DFT results

formula, symmetry, system, theory, energy of cleavage [J m-2]
HfSTe, "P6_3mc, No. 186", "2D form, layer count 4", PBE+D3(BJ), 0.44